DFT results

formula & space group & case & theory & remark & result \\
\hline
Mg2CdO3 & P-3m1 & (10-10) surface, 10.6 Å film & LDA & - & surface energy σ 2.6 J/m² \\
TaPtAl2 & Pmc21 & - & PET-OMat-S (machine-learned potential) & - & E$_f$ -0.5 eV per atom \\
GeSb2Te4 & - & neutral Sb vacancy (site 2 of 2) in a sheet, 28-atom cell, from the pure elements & r2SCAN & doubtful: it includes the strain energy of another functional's geometry & defect formation enthalpy ΔH$_f$ 1.5 eV \\
ordered Ge$_{0.625}$Si$_{0.375}$ & Pmm2 & - & r2SCAN & - & computed width of the largest electronic gap close to E$_F$ 0.746 eV; computed electronic gap between occupied and empty levels 0.746 eV \\
InAlSc$_4$N$_6$ & C2/m & (010) slab, 14.1 Å film & PBEsol & - & average nearest-neighbour interatomic distance 2.109 angstrom; extent of the slab's atomic coordinates along the surface normal 12.38 angstrom; min. internuclear distance 1.966 angstrom \\
TiCaO$_2$Te & P3m1 & - & PBE & - & length of lattice vector a 3.660 angstrom; c 7.222 angstrom; mass density 4.905 g/cm3; average nearest-neighbour interatomic distance 2.219 angstrom; min. internuclear distance 1.906 angstrom \\
AlCu & P4/mmm & Ag substituting for Cu, under +1.5% of biaxial strain in the (001) plane, 1 in 16 & PBEsol & - & D(E) averaged from about 0.4 eV below to about 0.4 eV above E$_F$ 0.311 states/eV per atom \\
marcasite-type NiSb$_2$ & - & - & PBE & - & D(E) averaged from about 0.2 eV below to about 0.2 eV above E$_F$ 0.428 states/eV per atom \\
Cd$_2$MgC$_3$N$_6$ & C2/m & (010) slab, 10.3 Å film & LDA & - & electron affinity (EA) 3.1 eV \\
Al$_2$Ce$_2$GeSi & Imm2 & (010) slab, 4.2 Å film & PBE & - & D(E) averaged from about 0.2 eV below to about 0.2 eV above E$_F$ 2.344 states/eV per atom; spin polarisation of the electronic states near the Fermi level 66.75 %; largest atomic spin magnetic moment 0.919 Bohr magnetons \\
rock-salt ScP & - & (001) slab, 13.3 Å film & LDA & - & surface energy σ 1.0 J/m² \\
ordered In$_{0.4}$Ga$_{0.6}$P & Cm & arsenic substitutional on phosphorus (next to 4 Ga), 1 in 15 & PBE & - & length of lattice vector a 6.972 angstrom; lattice parameter b 20.20 angstrom; c 4.022 angstrom; average nearest-neighbor distance at the 4-coordinate dopant site 2.491 angstrom; atomic volume change ΔΩ/Ω$_0$ 0.844 % \\
Rb$_2$GeS$_3$ & C2/m & bromine substitutional on sulfur (site 1 of 3), 16.7% Br & PBEsol & - & length of lattice vector a 13.72 angstrom; lattice parameter b 6.822 angstrom; c 10.06 angstrom; average distance from the impurity site to its closest neighbour 2.903 angstrom; atomic volume change ΔΩ/Ω$_0$ 4.651 % \\
ordered PtGe$_{0.5}$Si$_{0.5}$ & Pmc2$_1$ & - & PBEsol & - & V/N 16 A^3/atom \\
WNbS$_4$ & P$\bar{6}$m2 & - & optB88-vdW & - & D(E) averaged from about 0.4 eV below to about 0.4 eV above E$_F$ 0.365 states/eV per atom \\
InGa3As2Sb2 & P3m1 & Al substituting for Ga (site 3 of 3), under +1.6% of biaxial strain in the (0001) plane, 1 in 12 & PBE & - & length of lattice vector a 4.360 angstrom; c 14.14 angstrom; average nearest-neighbor distance at the 4-coordinate dopant site 2.627 angstrom; atomic volume change ΔΩ/Ω$_0$ -0.049 % \\